First-principles data

formula & space group & method & remark & enthalpy of formation [eV/atom] \\
\hline
In$_{3}$BN$_{3}$P & No. 156 & PBEsol & - & -0.07 \\
Ti-Ta-Mn-Pt compound TiTaMnPt & No. 216 & PBEsol & - & -0.37 \\
YScCuIn & F-43m & r2SCAN & - & -0.38 \\
yttrium aluminum gallium nitride (YAl$_{2}$GaN$_{4}$) & No. 25 & r²SCAN+D3(BJ) & doubtful: it includes the strain energy of another functional's geometry & -1.29 \\
potassium silver thallium oxide (KAgTl$_{2}$O$_{2}$) & No. 8 & PBEsol & - & -0.59 \\
Hf3In3Al2 & P-62m & PBEsol & - & -0.24 \\
LiGeN & No. 186 & HSE06 & doubtful: it includes the strain energy of another functional's geometry & -0.34 \\
Pb3Ge2Sn & P3m1 & PET-OMat-S (machine-learned potential) & - & 0.23 \\
Nb-Ta-Al compound NbTaAl$_{6}$ & No. 12 & r2SCAN & - & -0.43 \\
sodium calcium scandium fluoride (NaCaScF$_{6}$) & No. 143 & PET-MAD-S 1.6 (machine-learned potential) & - & -3.99 \\
NbMo$_{3}$S$_{2}$Se$_{6}$ & No. 156 & r²SCAN+D3(BJ) & - & -0.86 \\
Ti3NbB4 & Cm & optB86b-vdW & doubtful: it includes the strain energy of another functional's geometry & -0.85 \\
V2GaC & R-3m & optB86b-vdW & - & -0.51 \\
MgPt2Ga & I4/mmm & HSE06 & - & -0.91 \\
La2YFeRu2Si6 & C2 & PET-OMat-S (machine-learned potential) & - & -0.70 \\
HgMg4STe4 & R3m & SOGGA & - & -0.69 \\
Ag$_{2}$HgSiO$_{4}$ & No. 121 & BLYP & - & -1.22 \\
potassium aluminum indium oxide (K$_{2}$AlInO$_{4}$) & No. 10 & vdW-DF-cx & - & -2.10 \\
Cs5ClI4 & Immm & SCAN+rVV10 & doubtful: it includes the strain energy of another functional's geometry & -1.98 \\
Y-Pt-Ni-Al compound Y$_{2}$Pt$_{3}$NiAl$_{2}$ & No. 156 & PBEsol & - & -1.02 \\
Sr$_{2}$YScAg$_{4}$Zn$_{2}$ & No. 21 & AM05 & - & -0.15 \\
Pt-Sn compound Pt$_{4}$Sn & No. 87 & LAK & - & -0.21 \\
titanium vanadium aluminum carbide (Ti$_{2}$VAlC$_{2}$) & No. 156 & WC & doubtful: it includes the strain energy of another functional's geometry & -0.75 \\
CdMgSTe & Pmm2 & MS0 & - & -0.88 \\